DFT results

tetragonal ZnK2GeTe4 (I-42m) by r2SCAN+rVV10 => distance between the nearest germanium and tellurium atoms 2.61 Å, distance between the nearest zinc and tellurium atoms 2.69 Å, distance between nearest potassium atoms 3.47 Å
monoclinic Re2CaBa2N6 (C2/m) by r²SCAN => distance between the nearest rhenium and nitrogen atoms 1.77 Å, distance between the nearest calcium and nitrogen atoms 2.42 Å, distance between the nearest barium and nitrogen atoms 2.88 Å
monoclinic potassium hexachlorotantalate(V) (C2/c) by r2SCAN+rVV10 => distance between the nearest tantalum and chlorine atoms 2.35 Å, distance between the nearest potassium and chlorine atoms 3.42 Å
KCaInCl6 (P-31c) by r2SCAN+rVV10 => distance between the nearest indium and chlorine atoms 2.53 Å, distance between the nearest calcium and chlorine atoms 2.73 Å, distance between the nearest potassium and chlorine atoms 3.09 Å
C9H11NOS (P-1) by r2SCAN+rVV10 => distance between the nearest carbon and hydrogen atoms 1.08 Å, distance between the nearest carbon and nitrogen atoms 1.16 Å, distance between the nearest carbon and oxygen atoms 1.24 Å, distance between nearest carbon atoms 1.35 Å, distance between the nearest carbon and sulfur atoms 1.71 Å
orthorhombic Ba5Sb9 (Fdd2) by r2SCAN+rVV10 => distance between nearest antimony atoms 2.80 Å, distance between the nearest barium and antimony atoms 3.38 Å
orthorhombic YOS (Cmce) by r²SCAN => distance between nearest sulfur atoms 2.09 Å, distance between the nearest yttrium and oxygen atoms 2.24 Å
monoclinic YLiCsCl5 (C2/c) by r2SCAN+rVV10 => distance between the nearest lithium and chlorine atoms 2.37 Å, distance between the nearest yttrium and chlorine atoms 2.62 Å, distance between the nearest cesium and chlorine atoms 3.35 Å